Calculated properties

Ni$_{4}$ZrP$_{2}$(001) slab (P4$_{2}$/mnm), 5.3 Å film; r2SCAN+rVV10 (remark: doubtful: it includes the strain energy of another functional's geometry); surface energy 2.42 J/m2
ThNCl (P4/nmm), (100) surface, 12.1 Å film; optPBE-vdW; surface energy 1.04 J/m2
scheelite LuNbO4 (I41/a), (001) surface, 10.7 Å film; hybrid DFT (HSE06); surface energy 0.87 J/m2
HfNH(110) slab (F$\bar{4}$3m), 5.2 Å film; sX-LDA (remark: doubtful: it includes the strain energy of another functional's geometry); surface energy 1.88 J/m2
Ag$_{3}$Y$_{2}$Ba(110) slab (P4/mmm), 5.2 Å film; hybrid DFT (HSE06) (remark: doubtful: it includes the strain energy of another functional's geometry); surface energy 0.74 J/m2
Hf2PdCu (P4/mmm), (110) surface, 6.9 Å film; PET-MAD-S 1.6 (machine-learned potential); surface energy 1.78 J/m2
Mo$_{3}$V$_{3}$Sb$_{2}$(10$\bar{1}$0) slab (R32), 8.1 Å film; DFT (PBEsol); surface energy 2.26 J/m2
Ni$_{2}$TiHf$_{2}$(001) slab (Immm), 8.4 Å film; hybrid DFT (HSE06) (remark: doubtful: it includes the strain energy of another functional's geometry); surface energy 2.22 J/m2
Sn$_{2}$AuCu$_{2}$Ag(010) slab (Cmcm), 12.6 Å film; hybrid DFT (HSE06) (remark: doubtful: it includes the strain energy of another functional's geometry); surface energy 0.58 J/m2
silver tetraiodomercurate(II) (I$\bar{4}$2m), (101) surface plane, 17.0 Å film; DFT (r2SCAN); surface energy 0.11 J/m2
Cs$_{4}$TeHI(100) slab (I4mm), 11.3 Å film; DFT (PBEsol); surface energy 0.16 J/m2
MnTiO$_{4}$(100) slab (I$\bar{4}$m2), 3.7 Å film; DFT (r2SCAN); surface energy 0.72 J/m2
Ba2AuSe (Pmmn), (100) surface, 9.1 Å film; HSEsol (remark: doubtful: it includes the strain energy of another functional's geometry); surface energy 0.55 J/m2
CdCsAs(100) slab (P4/nmm), 9.2 Å film; PET-OMAD-S (machine-learned potential); surface energy 0.38 J/m2
Cu$_{2}$Ca$_{2}$Si(010) slab (C2/c), 11.0 Å film; r2SCAN+D3(BJ); surface energy 1.17 J/m2
BaTa2O6 (C2/m), (110) surface, 14.3 Å film; DFT (r2SCAN); surface energy 0.71 J/m2
IrCo2Ni2Al5 (P4mm), (110) surface, 8.2 Å film; PET-OMat-S (machine-learned potential); surface energy 1.76 J/m2
HfMg$_{2}$O$_{4}$(100) slab (C2/m), 15.8 Å film; SevenNet-0 (machine-learned potential); surface energy 0.65 J/m2
famatinite-type Ga$_{3}$InN$_{4}$(100) slab, 4.6 Å film; DFT (PBEsol); surface energy 2.12 J/m2
In$_{3}$Sc$_{2}$N$_{5}$(11$\bar{2}$0) slab (R3m), 5.2 Å film; optPBE-vdW (remark: doubtful: it includes the strain energy of another functional's geometry); surface energy 1.61 J/m2
Nb$_{4}$SbSe$_{8}$(001) slab (F$\bar{4}$3m), 5.3 Å film; PET-MAD-S 1.6 (machine-learned potential); surface energy 0.24 J/m2
ZnHgTe$_{2}$(110) slab (I$\bar{4}$2d), 13.4 Å film; PBEsol+U (remark: doubtful: it includes the strain energy of another functional's geometry); surface energy 0.26 J/m2
Mo$_{3}$W$_{2}$V$_{3}$(010) slab (Immm), 4.4 Å film; PET-OMAD-S (machine-learned potential); surface energy 2.95 J/m2
ZnHf$_{4}$Mg(110) slab (P4/mmm), 8.9 Å film; DFT (r2SCAN); surface energy 1.87 J/m2